Calculated properties

According to r2SCAN meta-GGA, the FeCo(110) surface (Pm-3m, No. 221) (9.9 Å thin film) has a magnetic moment per atom of 2.33 μ_B/atom.

According to GGA-PBE, a substitutional Sb impurity in a sheet of P (elemental phosphorus) (+0.8% in-plane biaxial strain, 3.12% Sb doping) (remark: doubtful) has a VBM depth below vacuum of 4.96 eV.

At the GGA-PBEsol level, O replacing N (next to 2 Nb and 4 Ta) in NbTaN₂ (Pmm2, No. 25) (6.25% O-doped) shows a density of electronic states g(E) within roughly 0.4 eV on either side of the Fermi level of 0.083 states/eV per atom.

At the r2SCAN meta-GGA level, Co₄Mo₂NbHfSi₄ (Pm, No. 6) (remark: doubtful: it includes the strain energy of another functional's geometry) shows a mixing enthalpy with respect to Pmn21 NbMoCo₂Si₂ and Pmn21 HfMoCo₂Si₂ of -1.443 meV per atom.

At the rVV10 level, AuH₄CoO₄ (P-1, No. 2) shows a cell length a of 2.859 angstrom, a b of 5.468 angstrom, a unit-cell parameter c of 7.084 angstrom, a calculated density of 5.389 g/cm3, an average nearest-neighbour interatomic distance of 1.189 angstrom and a mean interlayer distance of 4.905 angstrom.

At the r2SCAN meta-GGA level, In replacing W (site 2 of 2) in WSiC₂ (P3m1, No. 156) (12.5% In-doped) shows a density of electronic states g(E) within roughly 0.4 eV on either side of the Fermi level of 0.323 states/eV per atom.

According to GGA-PBE, the SnMgNi₂(110) surface (Fm-3m, No. 225) (8.6 Å thin film) has an electron work function of 4.18 eV.

According to GGA-PBE, the VTa₂C₃(110) surface (I4/mmm, No. 139) (4.4 Å thin film) (remark: doubtful: it includes the strain energy of another functional's geometry) has a surface energy γ of 1.60 J/m2.

At the GGA-PBEsol level, a substitutional Ag impurity in hcp elemental magnesium (P6₃/mmc, No. 194) (2.78% Ag-doped) shows a cell length a of 3.168 angstrom, a unit-cell parameter c of 5.093 angstrom, an average distance from the dopant site to its 12 nearest neighbors of 3.092 angstrom and a ΔV_atom/V_atom of -1.580 %.

At the r2SCAN meta-GGA level, a 2D form of Cr₂I₂ClBr₃ shows an average nearest-neighbour interatomic distance of 2.513 angstrom, a vertical distance between the top and bottom atoms of 3.116 angstrom, a cell length a of 6.610 angstrom, a b of 11.17 angstrom, a mean bond length at the Cl site for 2-fold coordination of 2.374 angstrom and a mean bond length at the I site for 2-fold coordination of 2.712 angstrom.

According to SevenNet-0 (machine-learned potential), a neutral Ge-on-Si antisite defect (site 1 of 4) in SnGe₇Si₄ (P3m1, No. 156) (36-atom cell, chemical potentials of the pure elements) has an energy of formation of 0.00 eV.

At the GGA-PBE level, Ga₂AlIn (Pmmm, No. 47) shows a density of electronic states g(E) within roughly 0.4 eV on either side of the Fermi level of 0.424 states/eV per atom.